{"formula": "monoclinic ZrO2", "sg": "P21/c", "case": "Cl on O's site, charge +2, spin 1/2, on the O site with 3 Zr at a mean 2.09 Å, about C1 symmetry, nucleus: Zr with 6 O at 2.03 to 2.20 Å and 1 Cl at 2.48 Å, 4.2 Å from the atom with the most spin", "xc": "PBEsol on HSE06 geometries", "remark": "this charge is never the stable one; the isotropic part is numerically unsure by about 3 MHz; the isotropic part lacks core polarization", "isotropic component of the ⁹¹Zr hyperfine tensor [MHz]": 2.45}